Calculated properties

HoRhGe in Pnma by r2SCAN meta-GGA → E_form -1.08 eV/atom
Lu2NiSn2 in C2/m by r²SCAN+rVV10 → E_form -0.68 eV/atom
YNi5Zn7 in Imm2 by r2SCAN meta-GGA → E_form -0.30 eV/atom
PdSiS3 in C2/m by r2SCAN meta-GGA → E_form -0.59 eV/atom
CaMg4Ir in Pmma by GGA-PBEsol → E_form -0.22 eV/atom
La2ZnO4 in P42/ncm by r2SCAN meta-GGA → E_form -3.04 eV/atom
AgSnON in Pmc21 by HSE06 hybrid DFT → E_form -0.21 eV/atom
CuBe2GaTe4 in I-4 by r²SCANh → E_form -0.44 eV/atom
YNiSi in P4/nmm by r2SCAN meta-GGA → E_form -0.81 eV/atom
W2O3I4 in C2/m by r²SCAN+rVV10 → E_form -1.12 eV/atom
L12 LaPd3 in Pm-3m by r2SCAN meta-GGA → E_form -0.82 eV/atom
ZnCN2 in I-4m2 by r²SCAN+rVV10 → E_form -0.16 eV/atom
ZrSnO3 in R-3 by r2SCAN meta-GGA → E_form -2.68 eV/atom
TaNiOs in P63/mmc by r2SCAN meta-GGA → E_form -0.38 eV/atom
Dy2MgTiO6 in P21/c by GGA-PBEsol → E_form -3.38 eV/atom
PtTh3Te2 in P4/mmm by r²SCAN+rVV10 → E_form -1.08 eV/atom